DFT results

Pd9In2Te (space group P4/mmm) by DFT (r2SCAN) -> R(450 nm) 62 %, R(550 nm) 63 %, R(633 nm) 63 %, R(650 nm) 63 %
tetragonal Fe3Co4Rh (space group P4/mmm, #123) by DFT (r2SCAN) -> R(450 nm) 53 %, R(550 nm) 56 %, R(633 nm) 59 %, R(650 nm) 59 %